Simulation summary

When a neutral H interstitial in Cs3SO4F (P-43m) (36-atom cell, from the pure elements) is calculated with BLYP (remark: doubtful: it includes the strain energy of another functional's geometry), the formation enthalpy is 2.79 eV.
We ran SG4 on the point defect Po_Mg× in In₂MgPo₄ (I4̄, No. 82) (35-atom cell, from the pure elements) (remark: doubtful) and found that its formation enthalpy is 2.43 eV.
When a neutral Se vacancy in Li2SrSe2 (P-3m1) (30-atom cell, from the pure elements) is calculated with vdW-DF2 (remark: doubtful: it includes the strain energy of another functional's geometry), the formation enthalpy is 5.22 eV.
We ran DFT-PBEsol on the point defect v_Hf× (site 2 of 2) in InZnHf₄C₂ (P6̄m2, No. 187) (32-atom cell, from the pure elements) and found that its formation enthalpy is 4.93 eV.
We ran DFT-PBEsol on the point defect v_Ba× (11-fold site) in IrBa₈O₂ (P1̄, No. 2) (33-atom cell, from the pure elements) and found that its formation enthalpy is 1.61 eV.
We ran DFT-PBEsol on a neutral C interstitial in LaScNi10 (Pmmm) (24-atom cell, from the pure elements) and found that its formation enthalpy is 1.13 eV.
We ran DFT-HSE06 on a neutral K vacancy in K2NaInP2 (C2/c) (24-atom cell, from the pure elements) (remark: doubtful: it includes the strain energy of another functional's geometry) and found that its formation enthalpy is 2.06 eV.
We ran DFT (LDA) on a neutral Se-on-Te antisite (site 1 of 2) in WMoSSe2Te (P3m1) (48-atom cell, from the pure elements) (remark: doubtful: it includes the strain energy of another functional's geometry) and found that its formation enthalpy is -0.99 eV.
When the point defect Zrᵢ× in ZnAuZr₂ (I4/mmm, No. 139) (32-atom cell, from the pure elements) is calculated with DFT-HSE06 (remark: doubtful: it includes the strain energy of another functional's geometry), the formation enthalpy is 2.41 eV.
When the point defect v_Zr× in Al₃PdCo₂Zr₃ (P31m, No. 157) (27-atom cell, from the pure elements) is calculated with DFT (LDA) (remark: doubtful: it includes the strain energy of another functional's geometry), the formation enthalpy is 3.97 eV.
When a neutral O vacancy (next to 2 Si) in GeSiN2O (Pmm2) (40-atom cell, from the pure elements) is calculated with DFT-PBEsol, the formation enthalpy is 5.34 eV.
We ran BEEF-vdW on the point defect Ru_Al× in AlRu₄Ti₃ (Pmmm, No. 47) (32-atom cell, from the pure elements) (remark: doubtful: it includes the strain energy of another functional's geometry) and found that its formation enthalpy is 2.50 eV.
We ran DFT-HSE06 on the point defect v_Nb× (site 3 of 3) in NbTaCN (P3m1, No. 156) (48-atom cell, from the pure elements) (remark: doubtful: it includes the strain energy of another functional's geometry) and found that its formation enthalpy is 4.25 eV.
When the point defect v_Y× in Sc₇Y (Fm3̄m, No. 225) (32-atom cell, Y-rich) is calculated with DFT-PBEsol, the formation enthalpy is 1.99 eV.
When the point defect Cuᵢ× in In₈P₃As₄Sb (R3m, No. 160) (48-atom cell, from the pure elements) is calculated with optPBE-vdW (remark: doubtful: it includes the strain energy of another functional's geometry), the formation enthalpy is 1.63 eV.
When the point defect Ni_Ir× in Al₄Ni₂CoIr (R3̄m, No. 166) (32-atom cell, from the pure elements) is calculated with MACE-MPA-0 (machine-learned potential), the formation enthalpy is 0.50 eV.
We ran optB88-vdW on the point defect v_O× (site 2 of 2) in LaSrAs₂O₈ (I4̄, No. 82) (24-atom cell, from the pure elements) (remark: doubtful: it includes the strain energy of another functional's geometry) and found that its formation enthalpy is -0.54 eV.
When a neutral Mg vacancy in Mg2Rh (I4/mmm) (27-atom cell, Mg-rich) is calculated with PET-OMat-S (machine-learned potential), the formation enthalpy is 2.14 eV.
We ran vdW-DF2 on the point defect Siᵢ× in ordered Ge₀.₄Si₀.₆ (I4̄m2, No. 119) (30-atom cell, Ge-rich) (remark: doubtful: it includes the strain energy of another functional's geometry) and found that its formation enthalpy is 5.19 eV.
We ran vdW-DF2 on a neutral C vacancy (site 1 of 3) in Hf4VC5 (R-3m) (30-atom cell, from the pure elements) (remark: doubtful: it includes the strain energy of another functional's geometry) and found that its formation enthalpy is 1.19 eV.
We ran DFT-r2SCAN on the point defect v_Ir× in PtIr₂Zr (P4/mmm, No. 123) (32-atom cell, from the pure elements) and found that its formation enthalpy is 2.27 eV.
When a neutral Cs vacancy in CsLiI2 (Immm) (32-atom cell, from the pure elements) is calculated with DFT-r2SCAN, the formation enthalpy is 4.65 eV.
When the point defect v_Se× (site 2 of 8) in Mo₂WNbSe₈ (Cm, No. 8) (24-atom cell, from the pure elements) is calculated with rVV10, the formation enthalpy is 3.04 eV.
When the point defect Pt_Ta× in Pt₂Co₄MoTa (Amm2, No. 38) (32-atom cell, from the pure elements) is calculated with r2SCAN+rVV10 (remark: doubtful: it includes the strain energy of another functional's geometry), the formation enthalpy is 1.62 eV.
We ran vdW-DF3-opt2 on the point defect Geᵢ× in Ni₆CoGe₄ (P3m1, No. 156) (33-atom cell, from the pure elements) (remark: doubtful: it includes the strain energy of another functional's geometry) and found that its formation enthalpy is 0.49 eV.
We ran DFT-HSE06 on the point defect v_Zr× (site 4 of 4) in Zr₇C₂N₅ (C2/m, No. 12) (42-atom cell, from the pure elements) (remark: doubtful: it includes the strain energy of another functional's geometry) and found that its formation enthalpy is 8.27 eV.
We ran r2SCAN+rVV10 on the point defect v_S× (site 2 of 4) in Zn₇S₄Te₃ (R3m, No. 160) (42-atom cell, from the pure elements) and found that its formation enthalpy is 4.35 eV.
When a neutral Ta vacancy (11-fold site) in Ta5Ni4P4 (P-1) (26-atom cell, from the pure elements) is calculated with mBEEF (remark: doubtful: it includes the strain energy of another functional's geometry), the formation enthalpy is 2.12 eV.
We ran DFT-r2SCAN on the point defect v_Al× (site 1 of 2) in ordered Al₀.₅Ga₀.₅N (P3m1, No. 156) (32-atom cell, from the pure elements) and found that its formation enthalpy is 8.99 eV.
We ran r2SCAN+rVV10 on the point defect v_Sc× in CoSc₂Si₂ (P4/mbm, No. 127) (30-atom cell, from the pure elements) and found that its formation enthalpy is 3.50 eV.
We ran rev-vdW-DF2 on the point defect v_Ir× (next to 2 Ga and 10 Ir) in GaIr₂ (P2/m, No. 10) (24-atom cell, Ga-rich) (remark: doubtful: it includes the strain energy of another functional's geometry) and found that its formation enthalpy is 1.42 eV.
We ran DFT-HSE06 on the point defect v_Al× (site 4 of 4) in Al₄In₄P₇As (Pm, No. 6) (32-atom cell, from the pure elements) (remark: doubtful: it includes the strain energy of another functional's geometry) and found that its formation enthalpy is 5.48 eV.